Simulation summary

DFT (r2SCAN) gives Niᵢ in hafnium oxide (HfO₂) [#29] (in the lowest form on its migration path) (remark: not checked against measurements) a defect relaxation volume for q = 0 of 7.8 Å^3. hybrid DFT (HSE06) gives polar orthorhombic Hf₀.₅Zr₀.₅O₂ (space group Pca2_1) with 3.12% of the cations replaced by Lu and 3.12% by Ta (stress-free, one quasi-random Hf15Zr15LuTaO64 cell, single domain, axis 1 the long one and 3 along the polarization as counted from fluorite) (remark: not checked against measurements) a d33 of -1.7 pm/V, a d31 of -4.6 pm/V, a d32 of -1.8 pm/V, a d15 of -3.9 pm/V, a d24 of 6.3 pm/V and a d33,f piezo coefficient of a clamped thin film (c-axis direction) of -3.40 pm/V. DFT (PBEsol) gives Zn-Ta co-doped wurtzite AlN with 25% Zn and 12.5% Ta on the cation sites (stress-free, one quasi-random Al30Zn12Ta6N48 cell, uniform polarization reversal through the layered hexagonal structure) (remark: the same calculation in r2SCAN+rVV10 missed its lab check; real films switch at far lower fields) an E_c,int from the path's maximum slope, forward direction of 16.5 MV/cm and a backward-switching intrinsic E_c, from the steepest gradient of the energy–polarization path of 16.5 MV/cm. DFT (r2SCAN) predicts that C on N's site in β-Si3N4 [P63/m] (charge -1, on the N site with 3 Si at 1.73 to 1.74 Å) has a mean Bader charge per atom for 3 Si atoms lying 1.7 Å from the defect center of 3.02 e, a q_Bader(N) for one atom 2.8 Å from the defect center of -2.32 e, a mean Bader charge per atom for 8 N atoms lying 2.9 Å from the defect center of -2.32 e, a q_Bader(Si) for one atom 3.0 Å from the defect center of 3.08 e and a mean Bader charge per atom for 2 N atoms lying 3.2 Å from the defect center of -2.32 e. harmonic transition-state theory on RPBE//rev-vdW-DF2 gives the reaction AlH₃Cl* + RuCl₃* → RuHCl₃* + AlH₂Cl* on the Al-terminated RuAl(100) surface (remark: the barrier may be far too high, as the path may not begin at the reactant's lowest pose; no saddle was found on the path) a log10 of the reverse rate constant in s⁻¹ at 300 °C, per site at unit coverages of 3.9. r2SCAN+rVV10 gives the reaction O-H* + WF6 → O-WF5* + HF on a-Al₂O₃ with an OH site density of 7.2 sites/nm² (1.11 nm² cell) (remark: this method missed its lab check on barriers; a higher saddle may lie on the way; includes a surface proton's move; one patch of a glass that a learned potential made; other bonds change too; the slab has a lower form) an activation barrier from the adsorbed state of 1.24 eV. PBE0-D3(BJ)//ωB97X-D3(BJ) predicts that the gas-phase dissociation MoCp(CO)(NO) → Mo(CO)(NO) + Cp (remark: not checked against measurements; the double hybrid and the other functionals disagree; a ground state's spin is unsure) has a D_0 of 4.42 eV. r2SCAN+rVV10 gives La in place of Hf paired with a vacancy of O at the 180° domain wall on (100) in polar orthorhombic (Pca21) HfO2 (with the tetragonal pattern reversed and the polar layers in register, charge +1, defect at (0, 0, 0) and (0.25, -0.25, -0.25) of the non-polar parent's cell, 3-fold O site, one defect per 51 Å² of wall, wall moving with oxygen crossing the cation plane) (remark: not checked against measurements; the wall slides freely from some places; uncorrected for its images' field, which can attract the wall) an overall migration barrier of the domain wall past the defect in the easier direction of 1.079 eV and an E_a for domain-wall motion past the defect (overall, hard direction) of 1.416 eV. LAK ΔSCF on r2SCAN geometries gives an In atom (with a share of the trapped electrons; neighbours O at 2.18, 2.21, 2.27 and 2.55 Å; nearest metal In at 2.73 Å; 3.71 Å from the defect) at an O vacancy holding one H (charge -1; as H on metal; the missing O was bonded to 3 In and 1 Zn; nearest metals Zn at 1.6 Å, In at 2.1 Å, In at 2.2 Å, In at 3.6 Å and In at 3.7 Å) in amorphous In-Ga-Zn-O (In:Ga:Zn = 4:1:1) (remark: not checked against measurements; a learned potential made the glass; it may ionize in a larger cell; metals trap two of the electrons, and in HSE06 such forms are almost never as stable as charge +1; includes a lasting rearrangement of the glass; without the cell's charged background, about 0.2 eV higher per unit of positive charge) a ΔBE(In 3d) relative to the In mean in the defect-free film of -0.14 eV. scalar-relativistic ωB97M-V predicts that the isolated neutral Fe–Ga diatomic system (lowest electronic state found, head-on collision, by centre-of-mass energy) (remark: not checked against measurements) has a minimum interatomic separation R_min in a collision at 1 eV of 1.862 Å, a minimum interatomic separation R_min in a collision at 3 eV of 1.721 Å, a minimum interatomic separation R_min in a collision at 10 eV of 1.489 Å, a minimum interatomic separation R_min in a collision at 30 eV of 1.250 Å, a minimum interatomic separation R_min in a collision at 100 eV of 0.987 Å and a minimum interatomic separation R_min in a collision at 300 eV of 0.759 Å. r2SCAN on HSE06 geometries predicts that Sn_Zn in zinc oxide (ZnO) (charge +1, spin 1/2, about C3v symmetry, nucleus: O with 4 Zn at 1.97 to 2.02 Å, 3.17 Å from the atom with the most spin) (remark: probably depends on the cell's size; in a test radical the isotropic part was over 25% off the all-electron value) has an isotropic ¹⁷O hyperfine constant A_iso of -27.3 MHz and a ¹⁷O dipolar hyperfine coupling T (A∥ = a_iso + 2T) of -1.39 MHz. DFT-LDA predicts that wurtzite ZnO doped with Mg (25% of all cation sites), with the dopants filling adjacent c-planes in sequence (stress-free, Zn36Mg12O48 cell, single domain) (remark: not checked against measurements) has a stress-form piezoelectric constant (e33) of 1.43 C/m2, a stress-form piezoelectric constant (e31) of -0.65 C/m2, a stress-form piezoelectric constant (e15) of -0.51 C/m2 and a piezoelectric stress constant e31,f of a clamped thin film of -1.42 C/m2. r2SCAN-D4//ωB97X-D3(BJ) predicts that the RuO + Br⁺ + 2e⁻ channel in the electron ionization of gas-phase RuOBr (remark: not checked against measurements; a ground state's spin is unsure) has a thermochemical threshold E_th(0 K) of 15.03 eV. DFT (PBEsol) gives a (001)-stacked superlattice of SrO and BaO, both in the sodium chloride structure (1 and 1 cation planes in turn, stress-free, space group P4mm, pseudocubic axes a ≤ b) (remark: the same calculation in r2SCAN+rVV10 missed its lab check; functionals disagree on whether it's polar; the cell is polar, so this may be a frozen ferroelectric's response) a wavenumber of the soft transverse optical phonon polarised along a of 92 cm-1, a soft-mode frequency ω_s in the b direction of 92 cm-1, a polar soft-mode frequency ω_SM along c of 157 cm-1, an a-axis soft-mode contribution normalized to the a-axis ionic dielectric constant of 0.57, a proportion of the ionic dielectric response along b arising from the soft phonon of 0.57 and a relative contribution of the soft mode to the lattice dielectric constant along c of 0.39. DFT (PBEsol) predicts that wurtzite AlN doped with 16.7% La on the cation sites ((0001) film at -3% biaxial strain, one quasi-random Al40La8N48 cell, single domain) (remark: not checked against measurements) has a stress-form piezoelectric constant (e33) of 0.90 C/m2, a stress-form piezoelectric constant (e31) of -0.77 C/m2, a stress-form piezoelectric constant (e15) of -0.82 C/m2 and a piezoelectric stress constant e31,f of a clamped thin film of -1.08 C/m2. rev-vdW-DF2 gives an ordered monolayer of the thiol C8H18S (R-SH → RS* + ½ H2, R = octyl) on bare Ir(111) substrate (5.24 molecules per nm², 1 per cell) (remark: not checked against measurements; a thicker slab probably binds a little more strongly) a monolayer formation energy per molecule from the uncoated substrate and the vapor (negative values favorable) of -2.19 eV and an energy change per unit area on reaction of the gas with the uncoated surface (negative if energy is released) of -11.5 eV/nm². transition-state theory on HSE06-D3(BJ)//r2SCAN+rVV10 gives the reaction H* + H* → H2(g) (recombinative desorption) at an atom of a step's edge and a top atom bonded to it (Si-H and C-H) on H-covered 4H-SiC(000-1) with bilayer steps (2.62 nm² cell) (remark: r2SCAN+rVV10 missed its lab check on barriers) a log₁₀ of the first-order rate constant for barrier crossing at 1100 °C, in s⁻¹ of 1.3, a log₁₀ of the first-order rate constant for barrier crossing at 1350 °C, in s⁻¹ of 3.2 and a log₁₀ of the first-order rate constant for barrier crossing at 1600 °C, in s⁻¹ of 4.6. HISS + transition-state theory with r2SCAN prefactors predicts that V_O defect in amorphous In-Ga-Zn oxide, In/Ga/Zn = 5/1/6 (mean over samples) (remark: a learned potential made the glass; not checked against measurements) has an E_a of defect diffusion in charge state +2, 100–400 °C of 1.33 eV. CCSD(T)//PBE0-D3(BJ) gives the gas-phase reaction Bi(OMe)3 + NH3 → Bi(NH2)(OMe)2 + MeOH (remark: not checked against measurements; the barrier from the reactants' complex may be much higher) an enthalpy of activation at 298 K (one step, relative to separated reactants) of 38.8 kJ/mol. rev-vdW-DF2 gives the band of the wag of BH2 bonded to two Ge (one mode per cell) at the reacting site after the step BH3(g) + H* → BH2* + H2(g) (at a surface Ge atom next to Ge) on Si(001)-(2×1) surface covered with adsorbed hydrogen (2.4 nm² cell) (remark: not checked against measurements; the product may have lower forms) an IR intensity per cell with the field normal to the surface of 2.1 km/mol. ωB97X-D3(BJ) gives gaseous GeCl3(NC4H8)⁺ (doublet, cation of: trichloro(pyrrolidino)germane) a Ge(center)–Cl(ligand) distance of 2.084 Å, a Ge–N distance of 1.925 Å, a smallest Cl–Ge–Cl bond angle of 114 deg, a maximum Cl-Ge-Cl angle of 115 deg, a smallest chlorine–germanium–nitrogen angle of 103 deg and a max. bond angle Cl-Ge-N of 106 deg. r2SCAN+rVV10//rev-vdW-DF2 predicts that Nb(CO)(a) → Nb(a) + CO(a) on the NbSi₂(101̄2) surface terminated by Si (remark: the same calculation in rev-vdW-DF2 missed its lab check; the surface itself rearranges) has a barrier height from the adsorbed reactant to the transition state of 0.90 eV. r2SCAN+rVV10 gives wurtzite GaN doped with 8.33% Gd on the cation sites ((0001) film at +2% biaxial strain, one quasi-random Ga44Gd4N48 cell) (remark: not checked against measurements) an open-circuit longitudinal sound velocity along the c axis of 7.21 km/s. r2SCAN + SOC predicts that lanthanum ruthenium iodide (La₃RuI₃) [#11] (r2SCAN structure, axes b < a < c) (remark: without dispersion, so weakly bound layers or chains may lie too far apart; its Fermi surface is small, so slight doping could change this greatly; it has a gap, or nearly one, in some functional, so may be no metal) has an average carrier speed at the Fermi level of 2.85 ×10⁵ m/s.